DFT results

crystal	space group	method	remark	formation energy [eV per atom]
TaTi₃Si₃Ge	Pm	LDA	-	-0.72
spinel zinc gallate	Fd3̄m	PBE+D3(BJ)	doubtful: it includes the strain energy of another functional's geometry	-1.82
Ir₂PtCuAl₈	C222	PBEsol	-	-0.53
MoWS₂Se₂	P3m1	r2SCAN+D3(BJ)	-	-0.85
SnGe2S3	Cm	LDA	doubtful: it includes the strain energy of another functional's geometry	-0.36
In₃AlSb₂As₂	C2	LDA	-	-0.18
RuOS	Cmmm	vdW-DF-C09	-	-0.90
Sn₅Ge₇Si₄	P3m1	PBEsol	-	0.11
YSc₂N₃	Immm	PBEsol	doubtful: it includes the strain energy of another functional's geometry	-1.98
GeSiO₄	F4̄3m	revPBE	-	-1.77
B₄SbP₃	P4̄3m	PET-OMAD-S (machine-learned potential)	-	-0.14
BaNi₂Ge₂	I4/mmm	MACE-MPA-0 (machine-learned potential)	-	-0.46